| Formula | Symmetry | Case | experiment | Functional | Remark | Result |
|---|---|---|---|---|---|---|
| Ni2GaAl | P4/mmm | Si substituting for Ga, 25% Si | - | PW91 | - | DOS near E$_{F}$ (about ±0.4 eV) 0.405 states/eV per atom |
| indium aluminum oxide (InAlO$_{3}$) | P6$_{3}$/mmc | neutral In on the Al site, 30-atom supercell, referenced to the pure elements | - | PBEsol | - | defect formation enthalpy ΔH$_{f}$ 3.99 eV |
| Al$_{3}$GaPSb$_{3}$ | Cm | (010)-oriented surface, 4.2 Å thin film | - | HSE06 | - | EA 3.52 eV |
| chromium boride (CrB) | Cmcm | - | formation enthalpy -75.3 kJ/mol, or -0.39 eV/atom (298.15 K) | PBEsol | doubtful: it includes the strain energy of another functional's geometry | formation energy -0.57 eV/atom |